Fr2PI4Br [I4mm] | PBEsol | E_f -1.02 eV/atom